{"compound": "monoclinic BiSrO3", "method": "B3LYP", "calculated electronic band gap [eV]": 1.85}
{"compound": "rhombohedral Bi3AsS2Te4", "space_group": "R3m", "system": "on the lattice of Bi3SbS2Te4", "method": "OFR2", "calculated electronic band gap [eV]": 0.31}